Simulation summary

We ran B3LYP-D4/C-PCM with no outer waters on Co(CN)(H2O)5⁺ (aq) (octahedral, quartet, ligand bound by 1 C; ligand, in any protonation state: cyanide) and found that its Co–C(ligand) distance is 2.073 Å, its shortest Co–OH2 bond length is 2.142 Å and its length of the longest cobalt–water bond is 2.168 Å.